Calculated properties

BiPTe2I2 (Pm) by rVV10 (remark: without LO-TO splitting) → highest-frequency Γ mode without LO–TO splitting 257 cm-1
monoclinic RbLiCd3O4 (Cm) by DFT (PBEsol) (remark: without LO-TO splitting) → highest-frequency Γ mode without LO–TO splitting 502 cm-1
tetragonal platinum(II) sulfide (PtS) (P42/m), (001) in-plane biaxial strain of -1.5% by GFN1-xTB (tight binding) (remark: without LO-TO splitting) → highest-frequency Γ mode without LO–TO splitting 378 cm-1
orthorhombic GaAl2N3 (Imm2) by DFT (r2SCAN) (remark: without LO-TO splitting) → highest-frequency Γ mode without LO–TO splitting 729 cm-1
tetragonal Mg2GeSe4 (I-42m) by DFT-LDA (remark: without LO-TO splitting) → highest-frequency Γ mode without LO–TO splitting 293 cm-1
Sc2InYN4 (Cmmm) by DFT (r2SCAN) (remark: without LO-TO splitting) → highest-frequency Γ mode without LO–TO splitting 634 cm-1
rhombohedral CaMgPH (R-3m), ε_biax = +2% in the (11-20) plane, all other strains zero by HSE03 (remark: without LO-TO splitting) → highest-frequency Γ mode without LO–TO splitting 1142 cm-1
orthorhombic Ga4NAs3 (Amm2) by hybrid DFT (HSE06) (remark: without LO-TO splitting) → highest-frequency Γ mode without LO–TO splitting 494 cm-1